Relaxed structures from a DFT study of CdS (F-43m); in tension along [110]

They can include metastable forms, forms that only their symmetry keeps from distorting, and reference structures, such as a clean host or a free molecule. Many lattices were held, and may come from another functional.

The crystal (CdS), relaxed in r2SCAN with its tensile strain held at 1% and its other strains free:
{"group": "Imm2", "cell": {"a": 4.157, "b": 4.196, "c": 5.826}, "sites": [["Cd", "2a", 0, 0, 0.999], ["S", "2b", 0, 0.5, 0.751]]}

The crystal (CdS), relaxed in r2SCAN with its tensile strain held at 2.5% and its other strains free:
{"group": "Imm2", "cell": {"a": 4.161, "b": 4.258, "c": 5.757}, "sites": [["Cd", "2a", 0, 0, 0.9974], ["S", "2b", 0, 0.5, 0.7526]]}

The crystal (CdS), relaxed in r2SCAN with its tensile strain held at 5% and its other strains free:
{"group": "Imm2", "cell": {"a": 4.173, "b": 4.362, "c": 5.625}, "sites": [["Cd", "2a", 0, 0, 0.9948], ["S", "2b", 0, 0.5, 0.7552]]}

The crystal (CdS), relaxed in r2SCAN with its tensile strain held at 7.5% and its other strains free:
{"group": "Imm2", "cell": {"a": 4.188, "b": 4.466, "c": 5.48}, "sites": [["Cd", "2a", 0, 0, 0.9924], ["S", "2b", 0, 0.5, 0.7576]]}

The crystal (CdS), relaxed in r2SCAN with its tensile strain held at 10% and its other strains free:
{"group": "Imm2", "cell": {"a": 4.208, "b": 4.57, "c": 5.324}, "sites": [["Cd", "2a", 0, 0, 0.99], ["S", "2b", 0, 0.5, 0.76]]}

The crystal (CdS), relaxed in r2SCAN with its tensile strain held at 12.5% and its other strains free:
{"group": "Imm2", "cell": {"a": 4.227, "b": 4.674, "c": 5.157}, "sites": [["Cd", "2a", 0, 0, 0.9874], ["S", "2b", 0, 0.5, 0.7626]]}

The crystal (CdS), relaxed in r2SCAN with its tensile strain held at 15% and its other strains free:
{"group": "Imm2", "cell": {"a": 4.249, "b": 4.778, "c": 4.978}, "sites": [["Cd", "2a", 0, 0, 0.9845], ["S", "2b", 0, 0.5, 0.7655]]}

The crystal (CdS), relaxed in r2SCAN with its tensile strain held at 20% and its other strains free:
{"group": "Imm2", "cell": {"a": 4.257, "b": 4.985, "c": 4.593}, "sites": [["Cd", "2a", 0, 0, 0.9737], ["S", "2b", 0, 0.5, 0.7763]]}

The crystal (CdS), relaxed in r2SCAN with its tensile strain held at 17.5% and its other strains free:
{"group": "Imm2", "cell": {"a": 4.258, "b": 4.882, "c": 4.788}, "sites": [["Cd", "2a", 0, 0, 0.9799], ["S", "2b", 0, 0.5, 0.7701]]}

The crystal (CdS), relaxed in r2SCAN with its tensile strain held at 22.5% and its other strains free:
{"group": "Imm2", "cell": {"a": 4.222, "b": 5.089, "c": 4.379}, "sites": [["Cd", "2a", 0, 0, 0.9619], ["S", "2b", 0, 0.5, 0.7881]]}

The crystal (CdS), relaxed in PBEsol with its tensile strain held at 1% and its other strains free:
{"group": "Imm2", "cell": {"a": 4.121, "b": 4.16, "c": 5.779}, "sites": [["Cd", "2a", 0, 0, 0.999], ["S", "2b", 0, 0.5, 0.751]]}

The crystal (CdS), relaxed in PBEsol with its tensile strain held at 2.5% and its other strains free:
{"group": "Imm2", "cell": {"a": 4.124, "b": 4.222, "c": 5.711}, "sites": [["Cd", "2a", 0, 0, 0.9974], ["S", "2b", 0, 0.5, 0.7526]]}

The crystal (CdS), relaxed in PBEsol with its tensile strain held at 5% and its other strains free:
{"group": "Imm2", "cell": {"a": 4.135, "b": 4.325, "c": 5.585}, "sites": [["Cd", "2a", 0, 0, 0.9948], ["S", "2b", 0, 0.5, 0.7552]]}

The crystal (CdS), relaxed in PBEsol with its tensile strain held at 7.5% and its other strains free:
{"group": "Imm2", "cell": {"a": 4.147, "b": 4.428, "c": 5.448}, "sites": [["Cd", "2a", 0, 0, 0.9924], ["S", "2b", 0, 0.5, 0.7576]]}

The crystal (CdS), relaxed in PBEsol with its tensile strain held at 10% and its other strains free:
{"group": "Imm2", "cell": {"a": 4.164, "b": 4.531, "c": 5.303}, "sites": [["Cd", "2a", 0, 0, 0.99], ["S", "2b", 0, 0.5, 0.76]]}

The crystal (CdS), relaxed in PBEsol with its tensile strain held at 12.5% and its other strains free:
{"group": "Imm2", "cell": {"a": 4.181, "b": 4.634, "c": 5.145}, "sites": [["Cd", "2a", 0, 0, 0.9876], ["S", "2b", 0, 0.5, 0.7624]]}

The crystal (CdS), relaxed in PBEsol with its tensile strain held at 15% and its other strains free:
{"group": "Imm2", "cell": {"a": 4.203, "b": 4.737, "c": 4.973}, "sites": [["Cd", "2a", 0, 0, 0.9849], ["S", "2b", 0, 0.5, 0.7651]]}

The crystal (CdS), relaxed in PBEsol with its tensile strain held at 20% and its other strains free:
{"group": "Imm2", "cell": {"a": 4.218, "b": 4.943, "c": 4.578}, "sites": [["Cd", "2a", 0, 0, 0.9747], ["S", "2b", 0, 0.5, 0.7753]]}

The crystal (CdS), relaxed in PBEsol with its tensile strain held at 17.5% and its other strains free:
{"group": "Imm2", "cell": {"a": 4.215, "b": 4.84, "c": 4.782}, "sites": [["Cd", "2a", 0, 0, 0.9805], ["S", "2b", 0, 0.5, 0.7695]]}

The crystal (CdS), relaxed in PBEsol with its tensile strain held at 22.5% and its other strains free:
{"group": "Imm2", "cell": {"a": 4.19, "b": 5.046, "c": 4.334}, "sites": [["Cd", "2a", 0, 0, 0.9623], ["S", "2b", 0, 0.5, 0.7877]]}

The crystal (CdS), relaxed in RPBE with its tensile strain held at 1% and its other strains free:
{"group": "Imm2", "cell": {"a": 4.25, "b": 4.291, "c": 5.965}, "sites": [["Cd", "2a", 0, 0, 0.9991], ["S", "2b", 0, 0.5, 0.7509]]}

The crystal (CdS), relaxed in RPBE with its tensile strain held at 2.5% and its other strains free:
{"group": "Imm2", "cell": {"a": 4.252, "b": 4.354, "c": 5.903}, "sites": [["Cd", "2a", 0, 0, 0.9978], ["S", "2b", 0, 0.5, 0.7522]]}

The crystal (CdS), relaxed in RPBE with its tensile strain held at 5% and its other strains free:
{"group": "Imm2", "cell": {"a": 4.26, "b": 4.461, "c": 5.791}, "sites": [["Cd", "2a", 0, 0, 0.9958], ["S", "2b", 0, 0.5, 0.7542]]}

The crystal (CdS), relaxed in RPBE with its tensile strain held at 7.5% and its other strains free:
{"group": "Imm2", "cell": {"a": 4.267, "b": 4.567, "c": 5.676}, "sites": [["Cd", "2a", 0, 0, 0.994], ["S", "2b", 0, 0.5, 0.756]]}

The crystal (CdS), relaxed in RPBE with its tensile strain held at 10% and its other strains free:
{"group": "Imm2", "cell": {"a": 4.276, "b": 4.673, "c": 5.556}, "sites": [["Cd", "2a", 0, 0, 0.9924], ["S", "2b", 0, 0.5, 0.7576]]}

The crystal (CdS), relaxed in RPBE with its tensile strain held at 12.5% and its other strains free:
{"group": "Imm2", "cell": {"a": 4.285, "b": 4.779, "c": 5.434}, "sites": [["Cd", "2a", 0, 0, 0.9908], ["S", "2b", 0, 0.5, 0.7592]]}

The crystal (CdS), relaxed in RPBE with its tensile strain held at 15% and its other strains free:
{"group": "Imm2", "cell": {"a": 4.295, "b": 4.885, "c": 5.309}, "sites": [["Cd", "2a", 0, 0, 0.9894], ["S", "2b", 0, 0.5, 0.7606]]}

The crystal (CdS), relaxed in RPBE with its tensile strain held at 17.5% and its other strains free:
{"group": "Imm2", "cell": {"a": 4.302, "b": 4.992, "c": 5.184}, "sites": [["Cd", "2a", 0, 0, 0.9879], ["S", "2b", 0, 0.5, 0.7621]]}

The crystal (CdS), relaxed in RPBE with its tensile strain held at 20% and its other strains free:
{"group": "Imm2", "cell": {"a": 4.309, "b": 5.098, "c": 5.055}, "sites": [["Cd", "2a", 0, 0, 0.9863], ["S", "2b", 0, 0.5, 0.7637]]}

The crystal (CdS), relaxed in RPBE with its tensile strain held at 22.5% and its other strains free:
{"group": "Imm2", "cell": {"a": 4.31, "b": 5.204, "c": 4.928}, "sites": [["Cd", "2a", 0, 0, 0.9842], ["S", "2b", 0, 0.5, 0.7658]]}

The crystal (CdS), relaxed in RPBE with its tensile strain held at 25% and its other strains free:
{"group": "Imm2", "cell": {"a": 4.309, "b": 5.31, "c": 4.798}, "sites": [["Cd", "2a", 0, 0, 0.9816], ["S", "2b", 0, 0.5, 0.7684]]}

The crystal (CdS), relaxed in RPBE with its tensile strain held at 30% and its other strains free:
{"group": "Imm2", "cell": {"a": 4.262, "b": 5.523, "c": 4.453}, "sites": [["Cd", "2a", 0, 0, 0.9667], ["S", "2b", 0, 0.5, 0.7833]]}

The crystal (CdS), relaxed in RPBE with its tensile strain held at 28.75% and its other strains free:
{"group": "Imm2", "cell": {"a": 4.283, "b": 5.47, "c": 4.566}, "sites": [["Cd", "2a", 0, 0, 0.9729], ["S", "2b", 0, 0.5, 0.7771]]}

The crystal (CdS), relaxed in RPBE with its tensile strain held at 27.5% and its other strains free:
{"group": "Imm2", "cell": {"a": 4.297, "b": 5.416, "c": 4.661}, "sites": [["Cd", "2a", 0, 0, 0.9774], ["S", "2b", 0, 0.5, 0.7726]]}

The crystal (CdS), relaxed in RPBE with its tensile strain held at 26.42% and its other strains free:
{"group": "Imm2", "cell": {"a": 4.301, "b": 5.371, "c": 4.707}, "sites": [["Cd", "2a", 0, 0, 0.9784], ["S", "2b", 0, 0.5, 0.7716]]}
